Simulation summary

ScTaGa2As2 (space group F222) | GGA-PBEsol | volume per atom: 16.6 Å3/atom
AlB<sub>3</sub>N<sub>4</sub> (space group R3m), at p = 1.5 GPa | DFT-LDA | calculated direct band gap: 0.424 eV
InAlO<sub>3</sub> (space group R3c) | GGA-PBE | C<sub>33</sub>: 239.6 GPa | C<sub>44</sub>: 84.00 GPa
TaMoSb<sub>2</sub>Cl<sub>2</sub> (space group P-6m2) | PET-OMAD-S (machine-learned potential) (remark: doubtful: it includes the strain energy of another functional's geometry) | heat of formation: -0.38 eV/atom
GeSi<sub>5</sub>N<sub>8</sub> (space group Pm) | DFT-LDA | heat of formation: -1.29 eV/atom
Cd<sub>4</sub>S<sub>3</sub>Se (space group Pmm2), biaxially strained by +0.8% in the (001) plane | GGA-PBE | largest Cd–ligand distance in the first coordination shell: 2.673 angstrom | ε<sub>⊥</sub> (normal to the (001) plane): -1.131 %
WC-type niobium nitride, -3.6% biaxial strain in (10-10), no Poisson relaxation | GGA-PBE | calculated band gap: 0.00 eV; vs experiment: unstrained NbN (δ, cubic, Fm-3m): band gap 0 eV (a metal, no gap)
ScB3N4 (space group Pmm2) | DFT-LDA | DOS within ~0.2 eV of E<sub>F</sub>: 0.174 states/eV per atom
TiMo<sub>7</sub> (space group P2/m), under +5.4% shear between [100] and [010] | PET-OMAD-S (machine-learned potential) | strain energy E<sub>s</sub>: 13.82 meV/atom | shearing stress: 5.420 GPa
La<sub>2</sub>Pd<sub>4</sub>Ga<sub>3</sub>Al<sub>3</sub> (space group P6/mmm) | PET-OMat-S (machine-learned potential) | volume per atom: 18.8 Å3/atom
InGaN<sub>2</sub> (space group P-4m2), biaxially strained by -3% in the (001) plane | GGA-PBEsol | strain energy E<sub>s</sub>: 15.96 meV/atom | mean in-plane normal stress in the tension-positive convention: -6.433 GPa
zinc aluminate spinel (space group Fd-3m), uniaxially strained by +2.25% along [111], zero transverse strain | revPBE+D3(BJ) | calculated direct band gap: 3.982 eV
SiSn (space group Pmma), uniaxial [010] strain of -2% | MACE-MPA-0 (machine-learned potential) | volume per atom: 27.1 Å3/atom
WMoSe3Te (space group P3m1), -2.25% uniaxial strain along [1-100], other dimensions held | PET-OMat-S+D3(BJ) (machine-learned potential) | minimum optical phonon frequency ω<sub>min</sub> at the Γ point (imaginary modes negative): 24.27 cm⁻¹
Cd<sub>3</sub>ZnTe<sub>4</sub> (space group P3m1) | PBE0@PBE | calculated band gap: 2.24 eV
Fe3Sn (space group Fm-3m) | GGA-PBEsol | mass density: 9.122 g/cm^3 | average nearest-neighbor distance ⟨d<sub>NN</sub>⟩: 2.567 angstrom | length of lattice vector a: 5.929 angstrom | avg. NN distance at the Fe site (8 neighbors): 2.567 angstrom
MoPtNiAl<sub>3</sub> (space group Amm2), uniaxial [100] strain of +1.2% | r2SCAN meta-GGA | largest Mo–ligand distance in the first coordination shell: 2.948 angstrom | average transverse strain: -0.431 %
WPO<sub>5</sub> (space group Pnma) | GGA-PBE (remark: doubtful: it includes the strain energy of another functional's geometry) | heat of formation: -2.11 eV/atom
SmNi9Ga2 (space group R-3m) | GGA-PBE | heat of formation: -0.21 eV/atom
As<sub>2</sub>AlB<sub>3</sub>N<sub>6</sub> (space group P3m1), at p = 2 GPa | rev-vdW-DF2 | volume per atom: 10.4 Å3/atom
Cd<sub>3</sub>S<sub>2</sub>Te (space group P-3m1) | r2SCAN meta-GGA (remark: without LO-TO splitting) | highest optical phonon frequency at Γ: 249 cm⁻¹
MnIrCoNi<sub>5</sub> (space group Pmmm) | GGA-PBEsol | heat of formation: 0.00 eV/atom
Heusler MnRh<sub>2</sub>Sn | GGA-PBEsol | DOS within ~0.2 eV of E<sub>F</sub>: 0.497 states/eV per atom | mean Fermi velocity ⟨v<sub>F</sub>⟩: 4.158 10⁵ m/s | spin polarization P close to the Fermi level: 5.68 % | largest single-site spin moment (m<sub>max</sub>): 3.727 Bohr magnetons
Al2PAs (space group P3m1) | PBE+D3(BJ) (remark: doubtful: it includes the strain energy of another functional's geometry) | heat of formation: -0.49 eV/atom